| Crystal | Space group | System | Method | Energy relative to the unstrained cell [meV/atom] | Mean in-plane stress, positive in tension [GPa] |
|---|---|---|---|---|---|
| Si2CN4 | Aea2 | +1.2% biaxial strain parallel to (001) | GFN1-xTB (tight binding) | 4.145 | 3.842 |